First-principles data

MnAs2FeO6 (R3m) | SevenNet-l3i5 (machine-learned potential) | lowest optical phonon frequency at Γ (imaginary shown as negative) -195.6 1/cm
Ga4CdMgO8 (F-43m), +2% biaxial strain in the (001) plane | GFN1-xTB (tight binding) | volume per atom 11.7 Å3/atom
Hf2PbSnO6 (Amm2) | HSE06@PBE | theoretical bandgap 3.28 eV
Co9MoTa2 (R3m) | MACE-MPA-0 (machine-learned potential) | bulk modulus K 232 GPa